Computed values

At the DFT (r2SCAN) level, Pt substituting for In in rock-salt InP (Fm-3m) (1 in 16) shows a substitutional energy of -0.7 eV. According to r2SCAN+SOC, a tin-on-arsenic substitution (site 2 of 4) in ordered GaP$_{0.375}$As$_{0.5}$Sb$_{0.125}$ (Pm) (site fraction 1/8) (remark: doubtful: it includes the strain energy of another functional's geometry) has a substitutional energy of 1.8 eV. At the DFT (r2SCAN) level, a chlorine-on-nitrogen substitution (site 4 of 4) in Nb$_6$TaC$_3$N$_4$ (Cm) (site fraction 1/12) (remark: doubtful) shows a substitutional energy of 2.2 eV. According to SCAN+rVV10, a silver-on-palladium substitution in intermetallic PdNiGa (P4/nmm) (site fraction 1/8) (remark: doubtful: it includes the strain energy of another functional's geometry) has a substitutional energy of 0.8 eV. At the DFT (r2SCAN) level, a magnesium-on-indium substitution in ordered InP$_{0.25}$As$_{0.25}$Sb$_{0.5}$ (I$\bar{4}$2m) (site fraction 1/16) (remark: doubtful) shows a substitutional energy of -0.1 eV. According to hybrid DFT (HSE06), a bismuth-on-manganese substitution in MnSr$_2$Te$_2$F$_2$ (P$\bar{4}$m2) (site fraction 1/4) has a substitutional energy of 2.9 eV. At the DFT (PBEsol) level, a gallium-on-zinc substitution in ordered Mg$_{0.5}$Zn$_{0.5}$O (I$\bar{4}$2d) (+0.75% (001) epitaxial strain, dopant fraction 1/8) shows a substitutional energy of 0.1 eV. According to PET-OMat-S (machine-learned potential), a silicon-on-gallium substitution (next to 11 Co and 1 Ga) in intermetallic Co$_{13}$Ga$_3$ (Amm2) (site fraction 1/6) has a substitutional energy of -0.7 eV. At the DFT (r2SCAN) level, a gallium-on-tin substitution in ordered Sn$_{0.25}$Ge$_{0.75}$Se$_{0.75}$Te$_{0.25}$ (R3m) (site fraction 1/4) shows a substitutional energy of 0.1 eV. At the hybrid DFT (HSE06) level, a germanium-on-copper substitution in intermetallic Cu$_3$Sn (P6$_3$/mmc) (site fraction 1/18) (remark: doubtful: it includes the strain energy of another functional's geometry) shows a substitutional energy of 1.1 eV. According to PET-OMAD-S (machine-learned potential), a titanium-on-zirconium substitution in intermetallic ZrAu$_2$Al (Fm$\bar{3}$m) (site fraction 1/8) has a substitutional energy of 0.4 eV. At the DFT (r2SCAN) level, an arsenic-on-phosphorus substitution in CaSr$_2$P$_2$O$_8$ (R$\bar{3}$m) (site fraction 1/8) (remark: doubtful) shows a substitutional energy of 4.3 eV. According to DFT (PBEsol), Cu substituting for Mg in MgSnSb2 (I-42d) (1 in 10) has a substitutional energy of 1.1 eV. According to DFT (r2SCAN), a mercury-on-gold substitution in intermetallic AuAg$_3$ (I4/mmm) (site fraction 1/8) (remark: doubtful) has a substitutional energy of 0.2 eV. According to DFT (PBEsol), a germanium-on-arsenic substitution in Mg$_4$CsP$_2$As (P4/mmm) (site fraction 1/4) has a substitutional energy of 1.8 eV. According to DFT (r2SCAN), an iron-on-niobium substitution (7-fold site) in niobium selenide Nb$_5$Se$_4$ (I4/m) (site fraction 1/15) has a substitutional energy of 1.1 eV. According to hybrid DFT (HSE06), a bismuth-on-tin substitution (site 2 of 2) in tin telluride Sn$_3$Te$_4$ (R$\bar{3}$m) (site fraction 1/12) (remark: doubtful: it includes the strain energy of another functional's geometry) has a substitutional energy of 0.0 eV. At the r2SCAN+SOC level, a selenium-on-carbon substitution in AlV$_2$C MAX phase (P6$_3$/mmc) (site fraction 1/8) shows a substitutional energy of 4.2 eV. According to hybrid DFT (HSE06), Zn substituting for Cu in MgCu2SnSe4 (Pmn21) (1 in 8) has a substitutional energy of 0.2 eV. At the DFT-LDA level, a zinc-on-aluminum substitution (10-fold site) in intermetallic ScV$_4$Al$_8$ (I4/mmm) (site fraction 1/16) (remark: doubtful: it includes the strain energy of another functional's geometry) shows a substitutional energy of 0.7 eV. At the vdW-DF-C09 level, Nb substituting for Hf (site 1 of 2) in Hf2InTe4 (P2/m) (1 in 8) (remark: doubtful: it includes the strain energy of another functional's geometry) shows a substitutional energy of 1.3 eV. At the DFT (PBEsol) level, Pb substituting for Na (7-fold site) in Na2PdS2 (Cmc21) (1 in 12) shows a substitutional energy of 1.8 eV. According to r2SCAN+SOC, Hf substituting for Y (18-fold site) in YPd3AuB (P6/mmm) (1 in 6) (remark: doubtful: it includes the strain energy of another functional's geometry) has a substitutional energy of 1.8 eV. According to DFT (PBEsol), a germanium-on-copper substitution in copper aluminum oxide CuAl$_2$O$_4$ (Fddd) (site fraction 1/4) has a substitutional energy of -2.7 eV. According to optB88-vdW, a germanium-on-silicon substitution in Fe$_5$B$_2$Si (Fmmm) (site fraction 1/4) (remark: doubtful: it includes the strain energy of another functional's geometry) has a substitutional energy of 0.9 eV. According to r2SCAN+rVV10, Au substituting for Ru in RuIrCo (I4mm) (1 in 9) has a substitutional energy of 0.8 eV. At the DFT (PBEsol) level, a sulfur-on-selenium substitution in Ga$_4$HgAs$_4$Se (R3m) (site fraction 1/4) (remark: doubtful) shows a substitutional energy of -0.2 eV. According to PET-MAD-S 1.6 (machine-learned potential), a sulfur-on-selenium substitution (site 2 of 3) in a sheet of PtHf$_2$Se$_3$Te$_3$ (site fraction 1/9) has a substitutional energy of -0.3 eV. According to hybrid DFT (HSE06), a tin-on-arsenic substitution in ordered GaP$_{0.5}$As$_{0.25}$Sb$_{0.25}$ (P222$_1$) (site fraction 1/4) (remark: doubtful: it includes the strain energy of another functional's geometry) has a substitutional energy of 2.2 eV. At the r2SCAN+SOC level, a platinum-on-iridium substitution (6-fold site) in iridium nickel silicide Ir$_3$Ni$_5$Si$_8$ (Cm) (site fraction 1/6) (remark: doubtful: it includes the strain energy of another functional's geometry) shows a substitutional energy of 0.2 eV. According to DFT (r2SCAN), Nb substituting for Pd in B2 MnPd (Pm-3m) (1 in 16) has a substitutional energy of 2.1 eV. At the MACE-MPA-0 (machine-learned potential) level, a cadmium-on-copper substitution in intermetallic CoCuAl (F$\bar{4}$3m) (site fraction 1/16) shows a substitutional energy of 1.1 eV.